formula, symmetry, case, functional, remark, result
Co2NiPt2CuAl6, "Pmm2, no. 25", -, optB86b-vdW, -, density of states within about 0.4 eV of the Fermi level 0.374 states/eV per atom
V6CN5, P2/m, -, PBEsol, -, density of states within about 0.4 eV of the Fermi level 0.746 states/eV per atom
Co3Fe, "P4/mmm, no. 123", fixed Pt3Fe cell, PBE, -, density of states within about 0.4 eV of the Fermi level 1.900 states/eV per atom; spin polarisation near the Fermi level -43.27 %; largest spin moment on one atom 3.005 μB
Ge2Sc2Te5, "P3m1, no. 156", -, PBE, -, density of states within about 0.4 eV of the Fermi level 0.217 states/eV per atom
MnZn, "Pm-3m, no. 221", -, PBE, not the ground state; doubtful, density of states within about 0.4 eV of the Fermi level 0.649 states/eV per atom
Ta3NbS10, "P4mm, no. 99", 2 GPa, PW91, -, density of states within about 0.4 eV of the Fermi level 0.428 states/eV per atom
NbW2MoS8, "P3m1, no. 156", under biaxial strain of -1.5% in the (0001) plane, rev-vdW-DF2, -, "density of states within about 0.4 eV of the Fermi level 0.209 states/eV per atom; energy relative to the unstrained cell 7.444 meV/atom; mean in-plane stress, positive in tension -4.293 GPa"
SnSi9C2, "Cm, no. 8", -, GFN1-xTB (tight binding), -, density of states within about 0.4 eV of the Fermi level 0.117 states/eV per atom
MnFe2Ni9, "P4/mmm, no. 123", under biaxial strain of +1.5% in the (110) plane, revPBE, -, density of states within about 0.4 eV of the Fermi level 0.793 states/eV per atom; spin polarisation near the Fermi level -37.80 %; largest spin moment on one atom 3.233 μB
TaRu3O8, "Cmmm, no. 65", -, PBE, -, density of states within about 0.4 eV of the Fermi level 0.594 states/eV per atom
Cu2SSe, "P3m1, no. 156", uniaxially strained by +0.75% along [0001], LDA, -, density of states within about 0.4 eV of the Fermi level 0.351 states/eV per atom
ZrCo6Ge3Si3, "P-6m2, no. 187", "uniaxial [1-100] strain of +1.6%, laterally clamped", PBEsol, -, "density of states within about 0.4 eV of the Fermi level 0.705 states/eV per atom; energy relative to the unstrained cell 3.139 meV/atom; uniaxial stress, positive in tension 5.312 GPa"